{"compound": "Sc4In2O9", "space_group": "P-3c1", "method": "hybrid DFT (HSE06)", "heat of formation [eV/atom]": -2.99}
{"compound": "LaZn3Si", "space_group": "#107", "method": "DFT (r2SCAN)", "heat of formation [eV/atom]": -0.51}
{"compound": "Cs2GeTe4", "space_group": "Pnma", "method": "r²SCAN+rVV10", "heat of formation [eV/atom]": -0.73}
{"compound": "Bi5CuS8", "space_group": "#5", "method": "r²SCAN+rVV10", "heat of formation [eV/atom]": -0.42}
{"compound": "MnFe3Al4", "space_group": "#123", "method": "DFT (r2SCAN)", "heat of formation [eV/atom]": -0.24}
{"compound": "ZnSc11W12O48", "space_group": "#1", "method": "r²SCANh", "heat of formation [eV/atom]": -2.82}
{"compound": "MnCo2Al8", "space_group": "Cmmm", "method": "DFT (r2SCAN)", "heat of formation [eV/atom]": -0.17}
{"compound": "Sc5S2", "space_group": "#15", "method": "DFT-LDA", "heat of formation [eV/atom]": -1.16}
{"compound": "BaMn(AsO4)2", "space_group": "#12", "method": "r²SCAN+U", "heat of formation [eV/atom]": -1.97}
{"compound": "HgBeSe2", "space_group": "#33", "method": "r²SCAN+rVV10", "heat of formation [eV/atom]": -0.56}
{"compound": "RbBi3O4I2", "space_group": "#38", "method": "DFT (r2SCAN)", "heat of formation [eV/atom]": -1.30}
{"compound": "Hf3Te", "space_group": "#129", "method": "r²SCAN+rVV10", "heat of formation [eV/atom]": -0.39}